Computed values

[r2SCAN] Sr2ZrSiO6 in Fm-3m: ΔE_f = -3.36 eV atom⁻¹